Calculated properties

According to DFT (r2SCAN), orthorhombic SnPdLi4 (021) in Cmcm has a work function of 2.91 eV.
According to DFT (r2SCAN), the (101) surface of Hf2V2C3 in C2/m has a work function of 3.76 eV.
According to DFT (r2SCAN), cubic IrVTa2 (221) in Fm-3m has a work function of 3.99 eV.
According to DFT (r2SCAN), cubic BiInTi6 (111) in Pm-3 has a work function of 3.70 eV.
At the DFT (r2SCAN) level, the (210) surface of Lu3TlC in Pm-3m shows a work function of 3.20 eV.
According to DFT (r2SCAN), orthorhombic MnZrSi (210) in Pnma has a work function of 4.34 eV.
At the DFT (r2SCAN) level, tetragonal Al2Co3Si (102) in P4/mmm shows a work function of 4.77 eV.
According to r2SCAN+rVV10, the (10-12) surface of La2EuO3 in P-3m1 has a work function of 2.62 eV.
At the DFT (r2SCAN) level, orthorhombic RhSm2Ge3 (111) in Fmmm shows a work function of 3.60 eV.
At the DFT (r2SCAN) level, monoclinic ReSr2N3 (100) in C2/c shows a work function of 2.59 eV.
According to r2SCAN+rVV10, hexagonal Cu2Pd3Ba (20-21) in P6/mmm has a work function of 3.56 eV.
According to RPBE, monoclinic SnAg5Pd6 (121) in P2/m has a work function of 4.51 eV.
At the r2SCAN+rVV10 level, the (111) surface of CaTl2Bi in P4/mmm shows a work function of 3.65 eV.
When Hf (P63/mmc) is measured, the work function is 3.6 eV (Richardson value, thermionic emission). At the r2SCAN+rVV10 level, α-Hf (11-20) shows a work function of 3.20 eV.
According to DFT (r2SCAN), FeB-type HfSi (210) has a work function of 4.15 eV.
According to r2SCAN+rVV10, orthorhombic Pb2Au3 (010) in Fdd2 has a work function of 4.18 eV.
According to DFT (r2SCAN), orthorhombic Al4CoSr (001) in Pmma (spin-restricted) has a work function of 2.40 eV.
According to DFT (r2SCAN), rhombohedral Tl2Zr5C3 (01-12) in R-3m has a work function of 3.58 eV.
At the DFT (r2SCAN) level, gamma-Ag5Li8 (310) shows a work function of 3.10 eV.
According to DFT (r2SCAN), tetragonal MoTa4As4 (120) in I4/m has a work function of 3.92 eV.
According to r2SCAN+rVV10, trigonal MnCu4Te4 (0001) in P-3m1 has a work function of 5.07 eV.
According to r2SCAN+rVV10, tetragonal PdTiZr (001) in P4/nmm has a work function of 4.31 eV.
At the DFT (r2SCAN) level, the (110) surface of Al31Bi in Pm-3m shows a work function of 4.21 eV.
In the lab, Pt2Si (I4/mmm) shows a work function of 5.6 eV. According to DFT (r2SCAN), tetragonal Pt2Si (213) in I4/mmm has a work function of 5.17 eV.
According to DFT (r2SCAN), monoclinic Ga2Pd2Mg7 (401) in C2/m has a work function of 3.87 eV.
According to RPBE, monoclinic Au7Pd5 (20-1) in C2/m has a work function of 5.04 eV.
At the DFT (r2SCAN) level, tetragonal Pd2BaSb2 (103) in I4/mmm shows a work function of 3.65 eV.
According to r2SCAN+rVV10, orthorhombic Pt2YGe (101) in Pnma has a work function of 3.28 eV.
At the DFT (PBEsol) level, tetragonal Ga4CdCu15 (113) in P4/mmm shows a work function of 4.66 eV.
According to r2SCAN+rVV10, orthorhombic Ni5Ta (151) in Cmmm (spin-restricted) has a work function of 4.81 eV.
According to DFT (r2SCAN), tetragonal Au2Zr (110) in I4/mmm has a work function of 4.39 eV.
According to DFT (PBEsol), tetragonal VTiC (310) in I-42d has a work function of 4.11 eV.